DFT results

Q: What does r2SCAN meta-GGA give for MgCr₂B₂ in I4/mmm, No. 139?
A: The largest atomic moment is 2.22 μB, the magnetisation is 0.00 T, the size of the spin polarisation at Fermi level is 0.00 % and the lead of parallel spins over the best other order is -41 meV per magnetic atom.

Q: What does r2SCAN meta-GGA give for CaBe2Ge2-type LaNi₂As₂?
A: The bulk modulus is 124 GPa.

Task: estimate the HSE06 hybrid DFT result for YCl3 in C2/m.
Answer: computed least direct gap 6.02 eV

Q: What does diffusion Monte Carlo on cohesion (with LDA's fixed nodes) give for thortveitite (Sc₂Si₂O₇)?
A: The cohesive energy by diffusion Monte Carlo is 6.82 eV per atom.

Task: estimate the rev-vdW-DF2 result for SbAs in R3m, No. 160.
Answer: magnetic moment 0.00 μB/atom

Q: What does r2SCAN meta-GGA give for the (111) surface of NbMoC in Fdd2?
A: The surface energy is 2.85 J/m2.

Q: What does r2SCAN+rVV10 give for CuMg₂InSe₄ in I4̄2m, No. 121?
A: The bulk modulus is 57 GPa.

Q: What does HSE06 hybrid DFT give for ZnCN2 in I-42d?
A: The computed least direct gap is 5.24 eV, the density is 3.26 g/cm³ and the energy above competing phases is -85 meV/atom.

Q: What does r2SCAN meta-GGA give for CuMg₂InS₄ in I4̄2m, No. 121?
A: The bulk modulus is 66 GPa.

Task: estimate the r2SCAN meta-GGA result for Li₂PtAl(110) surface in F4̄3m, No. 216.
Answer: surface energy 1.11 J/m2

Task: estimate the r2SCAN+rVV10 result for NaBaPS₄ in P2₁/m, No. 11.
Answer: computed band gap 2.66 eV

Q: What does HSE06 hybrid DFT give for Fe₁₅O₁₆ in P1, No. 1?
A: The volume is 10.4 Å³/atom.

Task: estimate the r2SCAN meta-GGA result for YCo4B4 in P42/nmc.
Answer: density 7.07 g/cm³, energy above competing phases 17 meV/atom and states at Fermi level 0.38 per eV per atom

Task: estimate the HSE06, with r2SCAN's spin-orbit correction result for Zn₂Sn₂As₃P in C2, No. 5.
Answer: computed band gap in the cell 0.90 eV

Task: estimate the r2SCAN+rVV10 result for Cd₂ZnSe₂S in Cmc2₁, No. 36.
Answer: volume 25.1 Å³/atom

Q: What does r2SCAN meta-GGA give for LuIrPtSi2 in P4/nmm?
A: The magnetic moment is 0.00 μB/atom.

Q: What does r2SCAN meta-GGA give for alpha-LiFeO2-type LiInO₂?
A: The shear modulus is 61 GPa and the Young's modulus is 155 GPa.

Task: estimate the r2SCAN meta-GGA result for MnCu₈ in I4/mmm, No. 139.
Answer: volume 11.8 Å³/atom

Q: What does r2SCAN+rVV10 give for Pb₄SnSe₅ in R3̄m, No. 166?
A: The magnetic moment is 0.00 μB/atom.

Task: estimate the r2SCAN meta-GGA result for AlSI in Pca21.
Answer: shear modulus 9 GPa and Young's modulus 21 GPa

Q: What does r2SCAN meta-GGA give for the (100) surface of Sr2P2Se6 in P21/c?
A: The ionization potential is 5.67 eV.

Q: What does r2SCAN+rVV10 give for the (10-12) surface of Er5Ge3N in P63/mcm?
A: The work function is 3.00 eV.

Q: What does HSE06 hybrid DFT give for BaCa₂MgSi₂O₈ in P3̄, No. 147?
A: The computed least direct gap is 7.06 eV.

Q: What does r2SCAN meta-GGA give for ScGaO₃ in C2/m, No. 12?
A: The computed band gap is 4.19 eV.